crystal	symmetry	system	method	remark	result
amorphous oxide with a metal composition of In:Ga:Zn = 3:2:1	-	O atom (neighbours In at 2.08 Å (which has 4 O), In at 2.10 Å (6 O), In at 2.11 Å (5 O), In at 2.23 Å (6 O); 2.82 Å from the defect) at an O vacancy (charge +2; the missing O was bonded to 4 In; nearest metals In at 2.4 Å, In at 2.6 Å, In at 2.6 Å, In at 2.7 Å and Ga at 3.8 Å)	LAK on r²SCAN geometries	such values missed their lab check; a learned potential made the glass	¹⁷O quadrupolar coupling constant C_Q 1.91 MHz; quadrupolar asymmetry parameter ηQ 0.61
amorphous SiO2 slab bearing 4.1 OH per square nanometer of surface	-	band of the O-H stretch of hydrogen-bonded OH bonded to Si (one mode per cell) at the reacting site after the step O-H* + O-SiH3* → (O)2SiH2* + H2 (earlier: SiH3(NiPr2) binds at O-H and loses NiPr2 as HNiPr2), cell covering 1.5 square nanometres	rev-vdW-DF2	not checked against measurements; one small patch, and a learned potential made the glass; the product may have lower forms	IIR per cell (E ⊥ surface) 0.3 km/mol
gas-phase reaction SeHBr → Se + HBr	-	-	r²SCAN-D4//PBE0-D3(BJ)	not checked against measurements; the products need a change of spin	ΔH^‡(298 K), single step 191.7 kJ/mol
regular Si-Si bond with added F near the interface of SiO2 on Si(001)	-	0.2 angstroms inside the SiO2 (amorphous) from interface 2	HISS	one site in one model; the passivant doesn't stay bonded at the defect; not checked against measurements	detachment energy of fluorine as a free atom, with the charge state staying at 0 3.31 eV; Eb vs. free F atom (EF = EC of Si, positive if bound) 4.01 eV
clean Si0.25Ge0.75(001)-2×1	-	band of the Si-H stretch of SiH bonded to two Ge and Si (one mode per cell) at the reacting site after the step SiH2Cl2(g) → SiHCl2* + H* (at the two atoms of one dimer (bare Si and bare Si)), 2.5 nm² cell	rev-vdW-DF2	not checked against measurements; the product may have lower forms	IIR per cell (E ⊥ surface) 10 km/mol
Ge(111) covered by 1 ML Cl (one per top Ge atom)	-	etch step (*Ge)2GeCl2 → the surface without it + GeCl2(g) (GeCl2 leaving; once the site has reacted with 1 HCl), simulation cell with a 1.25 nm² cross-section parallel to the surface	transition-state theory on rev-vdW-DF2//r²SCAN+rVV10	r2SCAN+rVV10 missed its lab check on barriers; includes the strain of a crowded layer; the products lie above the transition state	log10(k/s⁻¹) for barrier crossing at 25 °C 8.2; log10(k/s⁻¹) for barrier crossing at 250 °C 10.9
Ir 2-mer on Si(111) with a complete CH3 termination of one CH3 on every top Si atom	-	most stable cluster geometry obtained, surface reaction not included	GGA-PBEsol	the same calculation in r2SCAN+rVV10 missed its lab check; rests on an intact structure that is metastable against reacting with the surface	E/atom above the bulk metal 5.27 eV; energy released per atom on forming the adsorbed cluster from free gas-phase atoms (positive if exothermic) 3.10 eV
RuAl(110) (clean surface)	-	Mo atom (bonded to 2 O and 2 Cl, and to 2 Ru and Al of the surface) of intact adsorbed MoO2Cl2, adsorption density 1.00 nm⁻²	r²SCAN ΔSCF on r²SCAN+rVV10 geometries	its lab check passed, but had no case like this; partly dissociated, with a bond stretched by over 18%; its calibration, in a metal, may not carry over; at best metastable, as a reacted form is lower; less sure for a transition metal in a compound	BE(Mo 3d5/2) relative to the Fermi edge with single-line experimental calibration 229.46 eV
AlN(10-10) (clean surface)	-	Cl atom (in AlCl2; bonded to Al, and to Al of the surface) of reacted AlCl3 (split into AlCl2 (on Al and N) and Cl (on Al)), adsorption density 1.08 nm⁻²	HSE06 ΔSCF on r²SCAN+rVV10 geometries	its lab check passed, but had no case like this; other products may be lower	Cl 2p3/2 XPS binding energy referred to the vacuum level of the surface before adsorption and calibrated to a single measured peak 205.09 eV
benzotriazole adsorbed on amorphous HfO2 with 6.7 OH per nm²	-	0.84 intact molecules per nm²	ωB97M-V//r²SCAN+rVV10	not checked against measurements; one small patch, and a learned potential made the glass	binding energy to the surface (negative if bound) -1.64 eV
isolated neutral S–Pt diatomic system	-	lowest electronic state found, relative to the separated-atom limit	scalar-relativistic Hartree-Fock	not checked against measurements; lacks spin-orbit coupling, which matters here	pair potential V(r) at r = 1 Å 130.7 eV; pair potential V(r) at r = 1.1 Å 80.40 eV; pair potential V(r) at r = 1.2 Å 49.44 eV; pair potential V(r) at r = 1.3 Å 30.09 eV; pair potential V(r) at r = 1.4 Å 17.77 eV; pair potential V(r) at r = 1.5 Å 9.887 eV
gas-phase DEA reaction NbOCl3 + e⁻ → NbOCl2 + Cl⁻	-	-	r²SCAN-D4//ωB97X-D3(BJ)	not checked against measurements	thermodynamic threshold (T = 0 K) 1.04 eV
ZrO2, antipolar o-phase (Pbca), Ca on 3.12% of cation sites, 1.56% of O sites vacant for charge compensation and another 1.56% of O sites vacant without compensation	-	fully relaxed, single Zr31CaO62 SQS	r²SCAN+rVV10	-	average AIM (Bader) charge of Ca 1.58 e; average AIM (Bader) charge of Zr 2.65 e; average AIM (Bader) charge of O -1.35 e
gaseous P	-	name: phosphorus atom	ωB97M-V//ωB97X-D3(BJ)	not checked against measurements	adiabatic EA 0.78 eV
isolated neutral K–Rh diatomic system	-	lowest electronic state found, relative to the separated-atom limit	scalar-relativistic PBE0	not checked against measurements	pair potential V(r) at r = 0.6 Å 873.5 eV; pair potential V(r) at r = 0.7 Å 521.1 eV; pair potential V(r) at r = 0.8 Å 304.6 eV; pair potential V(r) at r = 0.9 Å 181.2 eV; pair potential V(r) at r = 1 Å 111.0 eV; pair potential V(r) at r = 1.1 Å 69.54 eV
MoO2(NH2) adsorbed on Mo/N-terminated β-Mo2N(001)	-	-	optB88-vdW//rev-vdW-DF2	the same calculation in rev-vdW-DF2 missed its lab check	formation energy relative to Mo(s), NH3(g), H2O(g) and H2(g) -3.37 eV
polar orthorhombic HfO2 (space group 29) with cation-site Sr at 3.12% and compensating O vacancies on 1.56% of the O sublattice	-	(001) film, 0% biaxial strain, one Hf31SrO63 SQS, lowest-barrier unconstrained switching path found, 32 f.u.	HSE06 on r²SCAN+rVV10 geometries	-	calculated bandgap (at the transition state) 5.3 eV
the gas-phase dissociation Zn(CH2Ph)Cl⁻ → ZnCl + CH2Ph⁻	-	-	ωB97M-V//ωB97X-D3(BJ)	not checked against measurements	D(0 K) 2.30 eV
Al7InN8	Cm	Nb on the In site (NbIn), alloy with an ordered atomic arrangement	r²SCAN	-	QTAIM charge of the Nb atom with the defect in the +2 charge state 2.41 e; QTAIM charge of the Nb atom with the defect in the +1 charge state 2.08 e; QTAIM charge of the Nb atom with the defect in the 0 charge state 1.72 e
BN	F-43m	tensile loading in the [111] direction, uniaxial stress state	r²SCAN	-	volume change at 10% tensile strain 8.5 %; volume change at 10.6% tensile strain 9.1 %; volume change at 11.2% tensile strain 9.5 %; volume change at 12.5% tensile strain 10.3 %
TS of the addition reaction WOF4(g) + HI(g) → W(OH)F4I(g)	-	on the S = 0 spin surface	ωB97X-D3(BJ)	-	H-I distance (breaking bond) 1.78 angstrom; Mayer bond order of the breaking H–I bond 0.66; distance between the W and I atoms of the bond being made 2.90 angstrom; W–I Mayer bond order (forming bond) 0.57; distance between the H and O atoms of the bond being made 1.37 angstrom; H–O Mayer bond order (forming bond) 0.26
reaction [Zn(H3SiO4)(H2O)5]⁺ + H3SiO4⁻ ⇌ [Zn(H3SiO4)2(H2O)3] + 2 H2O in aqueous solution	-	ligand, in any protonation state: silicate	r²SCAN-D4/SMD//B3LYP-D4 with 12 explicit outer waters	the same calculation in ωB97M-V/SMD missed its lab check; the method's mean absolute error on like measurements is 1.9 log units	binding constant expressed as log10 K at 25 °C 2.3
SiCH3 on W(110)	-	-	r²SCAN+rVV10//rev-vdW-DF2	the same calculation in rev-vdW-DF2 missed its lab check	formation energy referenced to gas-phase CH4, SiH4 and H2 -1.75 eV
sigma-5 (210)[001] symmetric tilt grain boundary in fcc Ir with Th impurity	-	Ir-site substitution, d = 1.9 Å from the GB plane, GB area per solute 0.83 nm²	r²SCAN	this method missed its lab check	dopant or impurity segregation energy, bulk Ir substitutional site as zero (negative if trapped) -2.85 eV
an N dangling bond (backed by two Si and one Ga) near the interface of Si3N4 on the polar faces of GaN	-	1.1 Å into the amorphous Si3N4 from interface 1, the Ga face, (0001), of GaN against Si3N4, total charge 0, reaction: N• + H2 → N-H + H	r²SCAN+rVV10 + transition-state theory with a kT/h prefactor	one path at one site in one model; the released atom ends up bonded, not free; not checked against measurements	common logarithm of the forward rate coefficient in s⁻¹, with zero-point correction, at 125 °C 10.7; common logarithm of the forward rate coefficient in s⁻¹, with zero-point correction, at 400 °C 11.8
AlCl3 on clean Pt(111)	-	0.94 intact molecules per nm²	rev-vdW-DF2	the same calculation in r2SCAN+rVV10 missed its lab check; counts from the monomer, though the vapour can be largely dimers	binding energy to the surface (negative if bound) -1.79 eV
gaseous PtCl⁻	-	singlet, anion of: platinum monochloride	ωB97X-D3(BJ)	-	Pt partial atomic charge (Hirshfeld) -0.54 e; Cl partial atomic charge (Hirshfeld) -0.46 e
thermal ALD of Ni2Si on Ni-terminated δ-Ni2Si(100) (axes b < a < c) from Ni(CH2CHCH2)Cp, then SiH4	-	doses: 10 Pa for 2 s then 100 Pa for 10 s, with 5 s purges	a mean-field microkinetic model on optB88-vdW//rev-vdW-DF2 (worse than guessing on published processes)	this model missed its lab check; growth from the precursor alone may be false; the precursor already loosens a ligand as it lands; the model has no sink for the precursor's carbon, so any that stays limits growth; saturation is unsure, as dense layers rebuild the surface; no growth of Ni2Si, with solid C favoured; that may be false, as this functional puts deposition too far uphill	net Ni growth per cycle at 200 °C 0.00 atoms/nm²; net Si growth per cycle at 200 °C 0.00 atoms/nm²; net Ni growth per cycle at 300 °C 0.00 atoms/nm²; net Si growth per cycle at 300 °C 0.00 atoms/nm²; net Ni growth per cycle at 400 °C 0.00 atoms/nm²; net Si growth per cycle at 400 °C 0.00 atoms/nm²
amorphous In-Ga-Zn oxide (In:Ga:Zn = 2:1:1)	-	O atom (bonded to 2 In, 1 Ga and 1 Zn; 2.68 Å from the defect) at an O vacancy (charge +2; the missing O was bonded to 1 In and 2 Ga; nearest metals In at 2.1 Å, Ga at 2.6 Å, Ga at 2.7 Å, Zn at 3.2 Å and In at 3.3 Å)	r²SCAN	not checked against measurements; a learned potential made the glass; without the cell's charged background, about 0.2 eV higher per unit of positive charge; with the core hole its sign may differ	initial-state contribution to the O 1s binding energy shift from the average over O atoms in the defect-free film 0.41 eV; initial-state chemical shift of the O 1s XPS binding energy from the same atom's defect-free value 0.04 eV
polar orthorhombic (Pca21) HfO2 with Y on 6.25% of the cation sites and Ta on 6.25% of the cation sites	-	Hf28Y2Ta2O64 SQS (one configuration), (001) film, in-plane strain +2% biaxial, single domain, long axis labelled 1, polarization axis labelled 3 with its sense taken from the fluorite parent	r²SCAN+rVV10	not checked against measurements	e33 piezoelectric coefficient -2.13 C/m²; e31 piezoelectric coefficient -3.14 C/m²; e32 piezoelectric coefficient -1.88 C/m²; e15 piezoelectric coefficient -0.59 C/m²; e24 piezoelectric coefficient 0.45 C/m²
gas-phase dissociative electron attachment e⁻ + LaCl2(NEtMe) → LaCl2⁻ + NEtMe	-	-	r²SCAN-D4//ωB97X-D3(BJ)	not checked against measurements	thermodynamic threshold (T = 0 K) 2.35 eV
Ta(N(CH3)2)4 adsorbed on N-terminated ε-TaN(10-11)	-	-	rev-vdW-DF2	this method missed its lab check	formation energy relative to Ta(s), CH4(g), NH3(g) and H2(g) 3.33 eV